RbCaBrI2 (P21/m) / HSE / shortest distance between two atoms 2.781 Å
Sr6S5Se (C2/m) / HSE / shortest distance between two atoms 2.989 Å
Pd5Te2 (palladium telluride) (C2/m) / r²SCAN / shortest distance between two atoms 2.681 Å
Ru3CoNi2 (Cm) / GGA-PBEsol / shortest distance between two atoms 2.503 Å
Ni2Sn2Sb (nickel tin antimonide) (P21/m) / r²SCAN / shortest distance between two atoms 2.564 Å
CrIrNi intermetallic (P21/m) / r²SCAN / shortest distance between two atoms 2.499 Å
Ba2SiO2S2 (P21/m) / HSE / shortest distance between two atoms 1.624 Å
Au3Sn4 (C2/m) / GGA-PBEsol / shortest distance between two atoms 2.754 Å